First-principles data

HSE06 on r2SCAN geometries run on cubic BN (F-43m) with Mg on 6.25% of the B sites (5.3×10²¹ cm⁻³), periodic array of neutral dopants, at the undoped r2SCAN lattice, no spin-orbit coupling (remark: not checked against measurements) finished: rigid-band E_V − E_F of the undoped host at the same hole density = 0.521 eV, density of states at E_F with the host bands unperturbed and E_F shifted to give the same hole concentration = 1.6e+22 per eV per cm³
r2SCAN+rVV10 run on amorphous HfO2 with 6.7 OH per nm², surface Hf atom (bonded to 6 O and H; 3.8 Å below the adsorbate-free surface's top heavy atom; one of 2 alike) beside intact adsorbed BH3, coverage 0.84 per nm² (remark: one small patch, and a learned potential made the glass) finished: distance from Hf to its nearest bonded O neighbour = 1.99 Å, maximum bond distance r_max(Hf–O) = 2.19 Å, r(Hf-H) = 2.23 Å
DFT (r2SCAN) run on an N vacancy with added 2 H near the interface of Al2O3 on GaN(0001), 1.5 Å into the GaN from interface 1, the Ga face, (0001), of GaN against Al2O3 (remark: one site in one model; one charge is only metastable; the same calculation in HSE06 missed its lab check) finished: ε(+1/0) − E_VBM, GaN = 2.52 eV, ε(-1/-2) − E_VBM, GaN = 3.21 eV
optB86b-vdW on r2SCAN geometries run on HfC (hafnium carbide) (Fm-3m, no. 225), interstitial Co atom (Coᵢ) (remark: not checked against measurements) finished: solution energy of Co relative to bulk Co = 5.79 eV
HISS run on wurtzite AlN (P63mc), interstitial N, net spin 2 μB at charge +1 and 1 μB at charge 0 (remark: this method missed its lab check) finished: (+/0) CTL above the VBM = 2.67 eV, (+/0) CTL below the CBM = 3.95 eV
LAK on r2SCAN geometries run on amorphous InGaZnO_x (In/Ga/Zn molar ratio 3/1/1), Ga atom (bonded to 5 O; 3.67 Å from the defect) at an O vacancy with one H 3.6 Å away (charge -1; as H on metal; the missing O was bonded to 3 In; the metals nearest to the vacant site are Ga at 1.7 Å, In at 1.7 Å, In at 2.3 Å, In at 3.1 Å and In at 3.1 Å) (remark: such values missed their lab check; a learned potential made the glass; it may ionize in a larger cell; metals trap two of the electrons, and in HSE06 such forms are almost never as stable as charge +1; the sign means little, as η is near 1) finished: gallium-71 quadrupolar coupling C_Q = 6.7 MHz
hybrid DFT (HSE06) run on SiO₂-covered 4H-SiC(11-20), C atom (bonded to 1 C at 1.58 Å and 3 Si at 1.89 to 1.96 Å; 1.7 Å from the defect's centre; 3.7 Å into the 4H-SiC from the interface) at a Si vacancy (charge -1; spin moment 1 μB; 2.2 Å into the 4H-SiC from the interface) in a stack (remark: one small model of the interface; includes a wider rearrangement of the stack; atoms move off their sites) finished: ground-state intrinsic atomic orbital (IAO) charge on the carbon atom = -0.75 e
rev-vdW-DF2 run on AlH₃I* → AlH₃* + I* on θ-CuAl₂(101) (Al/Cu-terminated) (remark: this method puts whole depositions too far uphill) finished: reaction energy for separately adsorbed reactants and products = -0.32 eV